Simulation summary

Fe$_{3}$Zn (space group P-6m2) by MACE-MPA-0 (machine-learned potential) → second-order elastic constant C$_{11}$ 91.72 GPa, second-order elastic constant C$_{12}$ 159.5 GPa, second-order elastic constant C$_{13}$ 48.33 GPa, second-order elastic constant C$_{33}$ 200.4 GPa, second-order elastic constant C$_{44}$ 25.16 GPa
TiNbIn (space group I4mm) by PET-OMat-S (machine-learned potential) (remark: doubtful: the cell is unstable against strain in DFT) → second-order elastic constant C$_{11}$ 125.3 GPa, second-order elastic constant C$_{12}$ 138.9 GPa, second-order elastic constant C$_{13}$ 88.48 GPa, second-order elastic constant C$_{33}$ 149.5 GPa, second-order elastic constant C$_{44}$ 70.83 GPa
Ra$_{2}$ZnSeO$_{6}$ (space group Fm-3m) by LDA (remark: doubtful: the cell is unstable against strain in DFT) → second-order elastic constant C$_{11}$ 125.7 GPa, second-order elastic constant C$_{12}$ 142.5 GPa, second-order elastic constant C$_{44}$ 97.92 GPa
Mg$_{3}$Sr$_{3}$As$_{4}$P$_{2}$ (space group P-62m) by MACE-MPA-0 (machine-learned potential) (remark: doubtful: the cell is unstable against strain in DFT) → second-order elastic constant C$_{11}$ 95.27 GPa, second-order elastic constant C$_{12}$ 45.02 GPa, second-order elastic constant C$_{13}$ 28.03 GPa, second-order elastic constant C$_{33}$ 88.66 GPa, second-order elastic constant C$_{44}$ -1.52 GPa
CaCd$_{2}$ZnTe$_{4}$ (space group R3m) by PBEsol (remark: doubtful: the cell is unstable against strain in DFT) → second-order elastic constant C$_{11}$ 51.15 GPa, second-order elastic constant C$_{12}$ 30.78 GPa, second-order elastic constant C$_{13}$ 26.63 GPa, second-order elastic constant C$_{33}$ 67.52 GPa, second-order elastic constant C$_{44}$ -7.38 GPa
MgPO$_{3}$ (space group R-3) by SevenNet-0 (machine-learned potential) → second-order elastic constant C$_{11}$ 155.7 GPa, second-order elastic constant C$_{12}$ 194.6 GPa, second-order elastic constant C$_{13}$ 95.90 GPa, second-order elastic constant C$_{33}$ 227.8 GPa, second-order elastic constant C$_{44}$ -15.16 GPa
Pd4Zn3Al (space group I4/mmm) by PET-OMat-S (machine-learned potential) → second-order elastic constant C$_{11}$ 225.2 GPa, second-order elastic constant C$_{12}$ 67.58 GPa, second-order elastic constant C$_{13}$ 127.5 GPa, second-order elastic constant C$_{33}$ 174.8 GPa, second-order elastic constant C$_{44}$ 65.54 GPa
LaAuZnAs$_{2}$ (space group P3m1) by PBEsol (remark: doubtful: the cell is unstable against strain in DFT) → second-order elastic constant C$_{11}$ 141.2 GPa, second-order elastic constant C$_{12}$ 51.94 GPa, second-order elastic constant C$_{13}$ 46.87 GPa, second-order elastic constant C$_{33}$ 129.6 GPa, second-order elastic constant C$_{44}$ -41.49 GPa
AgInRuH6 (space group P312) by HSE06 (remark: doubtful: the cell is unstable against strain in DFT) → second-order elastic constant C$_{11}$ 151.4 GPa, second-order elastic constant C$_{12}$ 92.20 GPa, second-order elastic constant C$_{13}$ 26.21 GPa, second-order elastic constant C$_{33}$ 71.76 GPa, second-order elastic constant C$_{44}$ -6.92 GPa
Ir$_{2}$AlSi (space group Fm-3m) by rev-vdW-DF2 (remark: doubtful: the cell is unstable against strain in DFT) → second-order elastic constant C$_{11}$ 115.1 GPa, second-order elastic constant C$_{12}$ 294.1 GPa, second-order elastic constant C$_{44}$ 78.08 GPa
K$_{2}$SrSiO$_{4}$ (space group I-42m) by MACE-MPA-0 (machine-learned potential) (remark: doubtful: the cell is unstable against strain in DFT) → second-order elastic constant C$_{11}$ 90.02 GPa, second-order elastic constant C$_{12}$ 1.58 GPa, second-order elastic constant C$_{13}$ 19.38 GPa, second-order elastic constant C$_{33}$ 145.0 GPa, second-order elastic constant C$_{44}$ 8.59 GPa
TaAu$_{2}$ (space group I4/mmm) by PBEsol (remark: doubtful: the cell is unstable against strain in DFT) → second-order elastic constant C$_{11}$ 187.6 GPa, second-order elastic constant C$_{12}$ 242.4 GPa, second-order elastic constant C$_{13}$ 199.2 GPa, second-order elastic constant C$_{33}$ 261.2 GPa, second-order elastic constant C$_{44}$ 96.27 GPa
AgGaO$_{2}$ (space group I-42d) by PBEsol (remark: doubtful: the cell is unstable against strain in DFT) → second-order elastic constant C$_{11}$ 125.2 GPa, second-order elastic constant C$_{12}$ 145.2 GPa, second-order elastic constant C$_{13}$ 104.6 GPa, second-order elastic constant C$_{33}$ 113.8 GPa, second-order elastic constant C$_{44}$ -26.47 GPa
Ba8NiPt3 (space group R-3m) by SevenNet-0 (machine-learned potential) → second-order elastic constant C$_{11}$ 23.62 GPa, second-order elastic constant C$_{12}$ 7.32 GPa, second-order elastic constant C$_{13}$ -0.03 GPa, second-order elastic constant C$_{33}$ -0.05 GPa, second-order elastic constant C$_{44}$ -0.04 GPa, maximum zone-centre vibrational frequency of the computational cell 98.49 cm-1
Mg2NiAu (space group Fm-3m) by EAM (force field) → second-order elastic constant C$_{11}$ 74.91 GPa, second-order elastic constant C$_{12}$ 95.94 GPa, second-order elastic constant C$_{44}$ 56.55 GPa
ScAgOSe (space group P4/nmm) by PBEsol (remark: doubtful: the cell is unstable against strain in DFT) → second-order elastic constant C$_{11}$ 106.6 GPa, second-order elastic constant C$_{12}$ 156.9 GPa, second-order elastic constant C$_{13}$ 54.58 GPa, second-order elastic constant C$_{33}$ 137.2 GPa, second-order elastic constant C$_{44}$ 14.28 GPa
Ba$_{2}$AgSi (space group R3m) by PET-OMAD-S (machine-learned potential) → second-order elastic constant C$_{11}$ 50.18 GPa, second-order elastic constant C$_{12}$ 6.74 GPa, second-order elastic constant C$_{13}$ 0.43 GPa, second-order elastic constant C$_{33}$ 0.50 GPa, second-order elastic constant C$_{44}$ -0.28 GPa
BaTiF$_{6}$ (space group Fm-3m) by PET-MAD-S 1.6 (machine-learned potential) → second-order elastic constant C$_{11}$ 105.4 GPa, second-order elastic constant C$_{12}$ 18.31 GPa, second-order elastic constant C$_{44}$ -0.18 GPa
Rb$_{2}$HfCl$_{6}$ (space group P-3m1) by PET-OMat-S (machine-learned potential) → second-order elastic constant C$_{11}$ 24.40 GPa, second-order elastic constant C$_{12}$ 8.49 GPa, second-order elastic constant C$_{13}$ 3.00 GPa, second-order elastic constant C$_{33}$ 12.43 GPa, second-order elastic constant C$_{44}$ 0.00 GPa
Ag$_{2}$SnF$_{6}$ (space group P-31m) by PET-MAD-S 1.6 (machine-learned potential) (remark: doubtful: the cell is unstable against strain in DFT) → second-order elastic constant C$_{11}$ 60.32 GPa, second-order elastic constant C$_{12}$ 54.01 GPa, second-order elastic constant C$_{13}$ 65.30 GPa, second-order elastic constant C$_{33}$ 87.72 GPa, second-order elastic constant C$_{44}$ 6.51 GPa
Li$_{4}$CaN$_{2}$ (space group R-3m) by PET-OMat-S (machine-learned potential) → second-order elastic constant C$_{11}$ 89.21 GPa, second-order elastic constant C$_{12}$ 32.37 GPa, second-order elastic constant C$_{13}$ 6.81 GPa, second-order elastic constant C$_{33}$ 158.2 GPa, second-order elastic constant C$_{44}$ -15.31 GPa
Zn$_{5}$SnSi (space group P4/mmm) by SevenNet-0 (machine-learned potential) → second-order elastic constant C$_{11}$ 71.83 GPa, second-order elastic constant C$_{12}$ 51.54 GPa, second-order elastic constant C$_{13}$ 50.73 GPa, second-order elastic constant C$_{33}$ 63.84 GPa, second-order elastic constant C$_{44}$ -6.30 GPa
GaAsO$_{3}$ (space group R3m) by PET-MAD-S 1.6 (machine-learned potential) → second-order elastic constant C$_{11}$ 227.9 GPa, second-order elastic constant C$_{12}$ 127.8 GPa, second-order elastic constant C$_{13}$ 35.94 GPa, second-order elastic constant C$_{33}$ 136.8 GPa, second-order elastic constant C$_{44}$ 7.54 GPa
V4CoZn (space group P4/mmm) by PBEsol (remark: doubtful: the cell is unstable against strain in DFT) → second-order elastic constant C$_{11}$ 273.5 GPa, second-order elastic constant C$_{12}$ 148.3 GPa, second-order elastic constant C$_{13}$ 141.9 GPa, second-order elastic constant C$_{33}$ 308.8 GPa, second-order elastic constant C$_{44}$ 78.71 GPa
YCuAu$_{2}$ (space group I4/mmm) by MACE-MPA-0 (machine-learned potential) → second-order elastic constant C$_{11}$ 96.73 GPa, second-order elastic constant C$_{12}$ 88.75 GPa, second-order elastic constant C$_{13}$ 77.79 GPa, second-order elastic constant C$_{33}$ 74.77 GPa, second-order elastic constant C$_{44}$ -8.35 GPa
Co4NiPd3Si4 (space group I-42m) by r2SCAN (remark: doubtful) → second-order elastic constant C$_{11}$ 161.8 GPa, second-order elastic constant C$_{12}$ 33.44 GPa, second-order elastic constant C$_{13}$ 56.34 GPa, second-order elastic constant C$_{33}$ 264.7 GPa, second-order elastic constant C$_{44}$ 41.40 GPa
LiGeP (space group R3m) by BEEF-vdW → second-order elastic constant C$_{11}$ 86.59 GPa, second-order elastic constant C$_{12}$ 18.61 GPa, second-order elastic constant C$_{13}$ 6.81 GPa, second-order elastic constant C$_{33}$ 122.8 GPa, second-order elastic constant C$_{44}$ -157.2 GPa
NaZnIrH$_{6}$ (space group F-43m) by MACE-MPA-0 (machine-learned potential) → second-order elastic constant C$_{11}$ 96.36 GPa, second-order elastic constant C$_{12}$ 49.57 GPa, second-order elastic constant C$_{44}$ -1.63 GPa
MgZnCdSnSe$_{4}$ (space group I-4) by LDA (remark: doubtful: the cell is unstable against strain in DFT) → second-order elastic constant C$_{11}$ 59.96 GPa, second-order elastic constant C$_{12}$ 46.82 GPa, second-order elastic constant C$_{13}$ 48.46 GPa, second-order elastic constant C$_{33}$ 62.19 GPa, second-order elastic constant C$_{44}$ -21.14 GPa
CaIn$_{2}$Ga$_{2}$ (space group P-3m1) by PET-OMAD-S (machine-learned potential) (remark: doubtful: the cell is unstable against strain in DFT) → second-order elastic constant C$_{11}$ 89.08 GPa, second-order elastic constant C$_{12}$ 24.56 GPa, second-order elastic constant C$_{13}$ 30.78 GPa, second-order elastic constant C$_{33}$ 45.80 GPa, second-order elastic constant C$_{44}$ -38.51 GPa
KN$_{3}$ (space group P4/mmm) by PET-MAD-S 1.6 (machine-learned potential) → second-order elastic constant C$_{11}$ 38.06 GPa, second-order elastic constant C$_{12}$ 7.07 GPa, second-order elastic constant C$_{13}$ 11.96 GPa, second-order elastic constant C$_{33}$ 93.81 GPa, second-order elastic constant C$_{44}$ 0.16 GPa
BaTiIrGa (space group F-43m) by r2SCAN (remark: doubtful: the cell is unstable against strain in DFT) → second-order elastic constant C$_{11}$ 135.5 GPa, second-order elastic constant C$_{12}$ 81.30 GPa, second-order elastic constant C$_{44}$ -71.89 GPa